With PBEsol on rescaled r2SCAN geometries, we obtain for chlorine at an interstitial site (Cl_{i}) in tetragonal ruthenia (RuO2) (space group P4_2/mnm, #136) (Cl kicks out one O and occupies its site, HCl and H2 partial pressures of 1 bar each, neglecting compound formation) (remark: not checked against measurements; run without spin, though r2SCAN would give the crystal moments) a log10 of the solubility in Cl atoms per host atom (100 °C) of -85.2, a log10 of the solubility in Cl atoms per host atom (400 °C) of -49.5 and a log10 of the solubility in Cl atoms per host atom (800 °C) of -32.9. With RPBE on rescaled r2SCAN geometries, we obtain for chlorine at an interstitial site (Cl_{i}) in cubic hafnium(IV) carbide (HfC) (space group Fm-3m, #225) (Cl kicks out one C and occupies its site, HCl and H2 partial pressures of 1 bar each, neglecting compound formation) (remark: not checked against measurements) a log10 of the solubility in Cl atoms per host atom (100 °C) of -79.2, a log10 of the solubility in Cl atoms per host atom (400 °C) of -45.7 and a log10 of the solubility in Cl atoms per host atom (800 °C) of -30.0. With r2SCAN on rescaled RPBE geometries, we obtain for Cl bound to a monovacancy in cubic elemental iron (Fe) (space group Im-3m, #229) (ferromagnetic state, vacancies in thermal equilibrium, HCl and H2 partial pressures both 1 bar, provided no compound forms) (remark: not checked against measurements; this functional tends to overestimate metals' moments) a log10 of the solubility in Cl atoms per host atom (100 °C) of -37.4, a log10 of the solubility in Cl atoms per host atom (400 °C) of -22.0 and a log10 of the solubility in Cl atoms per host atom (800 °C) of -14.8.